Computed values

Q: What does r²SCAN give for the (122) twin boundary in monoclinic HfO2 (remark: from thin grains and few k-points, so it can be tenths of an eV off)?
A: The energy of the highest occupied state relative to the bulk valence-band top is 0.06 eV and the lowest unoccupied level relative to the bulk conduction band minimum is 0.03 eV.

Q: What does r2SCAN with HSE06 band edges give for the Mo_i defect in hexagonal La2O3 (P-3m1) (remark: a lower state may be missing; less sure for a partly filled d or f shell; r2SCAN misplaces the host's 4f levels; the host's gap may be too narrow)?
A: The (0/1+) thermodynamic transition level above the valence band edge is 3.94 eV and the donor ionization energy (0/1+) is 1.34 eV.

Task: estimate the ωB97M-V/SMD//B3LYP-D4 result for the second intermediate in the aqueous cleavage of the Si-O bond of Si(OH)3-OAl(OH)3⁻ (a cluster model of a silicate of Al) by acid hydrolysis with H3O⁺ (3 further explicit waters, etchant at 1 mol/L, associative path; at this point: adduct).
Answer: Wiberg bond order between the central Si and the leaving O 0.42, partial charge on the central Si from IAO population analysis 1.88 e and charge of the departing O atom in the intrinsic atomic orbital basis -0.88 e

Q: What does r2SCAN+rVV10 give for the reaction O-InMe2* + H2O → O-InMe(OH)* + CH4 (co-reactant's ligand exchange; following O-H* + InMe3 → O-InMe2* + CH4; the grafted In is bonded to one O and one OH of the surface) on OH-terminated α-cristobalite SiO2(101), 4.9 single SiOH/nm² (surface supercell of 1.63 nm²)?
A: The zero-point correction to Ea from the adsorbed state is -0.14 eV, the ZPE correction to the transition state energy, referenced to the separated reactants is -0.02 eV, the zero-point correction to E_ads before reaction is 0.12 eV and the zero-point vibrational contribution to the energy of reaction, from isolated reactants to isolated products is 0.01 eV.

Task: estimate the B3LYP-D4/C-PCM result for the first intermediate in the aqueous cleavage of the Hf-O bond of Hf(OH)3-OHf(OH)3 (a cluster model of HfO2) by NH2OH (by its O) (3 further explicit waters, etchant at 1 mol/L, a path on which the metal first binds the new group; at this point: with the bond whole and a new group other than water on the metal).
Answer: interatomic distance r(Hf-O) for the bond to the departing group 2.054 Å

Q: What does ωB97M-V/SMD//B3LYP-D4 with 12 explicit outer waters give for the ionization of [Ru(C5H7O2)(H2O)4]²⁺ in water to H⁺ and the conjugate base [Ru(C5H7O2)(OH)(H2O)3]⁺ (ligand, in any protonation state: acetylacetonate) (remark: this method missed its lab check; the method's mean absolute error on like measurements is 1.6 log units)?
A: The acid dissociation constant (pKa) at 25 °C is 1.7 and the ΔrG° at 25 °C is 10.0 kJ/mol.

Task: estimate the GGA-PBEsol result for diffusion of iridium-site manganese via iridium vacancies in face-centered cubic Ir (path: the lowest for long-range travel).
Answer: diffusion barrier 2.46 eV

Task: estimate the HSE06-D3(BJ)//r2SCAN+rVV10 result for the reaction RuEt(CO)2* + H2 → RuH(CO)2* + C2H6 (with further changes of bonds) on Si(100)-(2×1), with one H on each dimer atom, carrying the product of Si-H* + RuCpEt(CO)2 → Si-RuEt(CO)2* + CpH (1.18 nm² cell) (remark: not checked against measurements; other bonds change too).
Answer: reaction energy before product desorption, relative to the separated reactants -0.88 eV, reaction energy from the separated reactants to the separated products -0.62 eV and product desorption energy 0.26 eV

Task: estimate the RPBE ΔSCF on r2SCAN+rVV10 geometries result for an F atom (bonded to S; F-S 1.56 Å; one of 2 alike) of gaseous sulfur tetrafluoride (SF4) (isolated molecular species).
Answer: F 1s CEBE (vs. vacuum, calibrated to one measured line) 694.79 eV and ΔBE(F 1s) vs. F bonded to H in HF(g) 0.48 eV

Task: estimate the ωB97X-D3(BJ) result for the transition state of the gas-phase reaction Hf(CH3)2Cp2 + Si(O)(OSiH3)2 → Hf(OSi(OSiH3)2(cyclo[CHCHCHCHCH]))(CH3)2Cp (singlet path; second reactant: a molecular model of a silanone, which is an Si=O; surface modeled: silica).
Answer: magnitude of ν_imag 70 cm^-1 and net charge of the first reactant fragment from Hirshfeld population analysis -0.01 e

Q: What does r2SCAN+rVV10 + transition-state theory with a kT/h prefactor give for near-interfacial V_O in an amorphous HfO2/SiO2 bilayer, both layers amorphous (1.2 Å into the amorphous HfO2 from interface 1, total charge 0, reaction: the O vacancy + H2 → 2 H on its cations) (remark: one path at one site in one model; the H2 is bound to the site; not checked against measurements)?
A: The log10(k_reverse [s⁻¹]) at 125 °C, incl. ZPE is -9.9 and the log10(k_reverse [s⁻¹]) at 400 °C, incl. ZPE is -0.4.

Q: What does PBEsol ΔSCF on r2SCAN+rVV10 geometries give for a C atom (bonded to 2 H and 2 C; C-C 1.52 Å) of intact adsorbed BuNH2 on bare (110)-oriented molybdenum surface (coverage 0.89 × 10¹⁴ cm⁻²) (remark: not checked against measurements; the hole is probably overscreened in this small cell)?
A: The core-level C 1s binding-energy shift (relative to C bonded to 2 H and 2 C in gaseous BuNH2, 1.52 and 1.52 Å from its heavy neighbours, after adding the adsorbate-free surface's work function) is -0.80 eV.

Task: estimate the B2GP-PLYP-D3(BJ)//ωB97X-D3(BJ) result for the gas-phase reaction e + ZrO(OH)2 → Zr(OH)2 + O⁺ + 2e (remark: not checked against measurements; a ground state's spin is unsure).
Answer: 0 K thermochemical limit for the reaction 21.24 eV

Q: What does RPBE//r2SCAN+rVV10 give for the reaction 1/2 F2(g) → F(surface) on F-covered AlN(10-10) at a coverage of 8.6 F atoms/nm², starting from the clean surface (cell area 0.93 nm²) (remark: not checked against measurements; a rebuilt layer, which a real surface needn't reach)?
A: The mean reaction energy between zero coverage and this coverage is -3.92 eV and the average ΔE of reaction over the coverage range from 6.5 per nm² to the present coverage is -3.68 eV.

Q: What does HSE06 ΔSCF on r2SCAN geometries give for an O atom (neighbours Ga at 1.82 Å (which has 4 O), Zn at 1.99 Å (5 O), In at 2.08 Å (6 O); 3.38 Å from the defect) at an O vacancy (charge 0; the missing O was bonded to 1 In and 2 Ga; nearest metals Ga at 1.5 Å, In at 1.7 Å, Ga at 2.9 Å, In at 3.0 Å and Zn at 3.2 Å) in amorphous In-Ga-Zn-O (In:Ga:Zn = 4:2:3) (remark: not checked against measurements; a learned potential made the glass)?
A: The O 1s XPS binding energy shift vs. the mean over O atoms in the defect-free film is -0.24 eV.

Q: What does DD-RSH-CAM give for the Zn_i defect in B-Ta2O5 (remark: a lower state may be missing; this method missed its lab check)?
A: The (1+/2+) thermodynamic transition level above the valence band edge is 5.06 eV and the (1+/2+) thermodynamic transition level below the conduction band edge is 0.59 eV.